When Al₂GaN₄Y (space group I4/mmm, #139) is calculated with DFT-PBEsol, the volume is 10.5 Å³ per atom.

We ran vdW-DF-cx on HfS₄Sn (space group P3̄m1, #164) (-1.2% biaxial strain in the (0001) plane) and found that its volume is 21.8 Å³ per atom.

We ran SevenNet-0 (machine-learned potential) on BaSrO2 (space group Imma) (C2/m order) and found that its volume is 19.9 Å³ per atom.

We ran PBEsol+D3(BJ) on GeO₄Sn (space group Cmmm, #65) and found that its volume is 10.9 Å³ per atom.

We ran DFT-PBEsol on Ge₂PbSe₃ (space group Immm, #71) and found that its volume is 23.9 Å³ per atom.

We ran DFT-PBEsol on Al₂InN₄Sc (space group I4̄, #82) (+2.4% uniaxial strain along [001]) and found that its volume is 12.5 Å³ per atom.

We ran DFT-r2SCAN on C₂VZr (space group R3̄m, #166) and found that its volume is 10.9 Å³ per atom.

We ran SevenNet-0 (machine-learned potential) on C₆Mo₂Ta₃V (space group Pm, #6) (-3% biaxial strain in the (100) plane) and found that its volume is 10.5 Å³ per atom.

We ran rigid-ion Morse (force field) on ilmenite-type zinc metastannate (space group R3̄, #148) (+1% biaxial strain in the (10-10) plane) and found that its volume is 11.4 Å³ per atom.

We ran DFT-PBEsol on CsO₆W₂ (space group Fd3̄m, #227) (+1% biaxial strain in the (001) plane) and found that its volume is 15.5 Å³ per atom.

When FePt2Ni9 (space group P4/mmm) (-2% uniaxial strain along [001]) is calculated with DFT-PBE, the volume is 11.8 Å³ per atom.

When NbNi₉Zn₂ (space group P4/mmm, #123) is calculated with PET-OMat-S (machine-learned potential), the volume is 11.7 Å³ per atom.